Calculated properties

According to r2SCAN, the vanadium chromium boride VCr3B2 (Fmm2, #42) (+1.6% uniaxial strain along [001], other dimensions held) has a density of states within about 0.2 eV of the Fermi level of 0.745 states/eV per atom, an energy relative to the unstrained cell of 3.888 meV/atom and a uniaxial stress, positive in tension of 8.145 GPa. At the r2SCAN level, intermetallic Lu2AuZn (Pm, #6) (on the lattice of Y2AuZn) shows a mean distance to the nearest neighbour of 2.936 Å and a mean distance from the Lu site to its 7 nearest neighbours of 3.048 Å.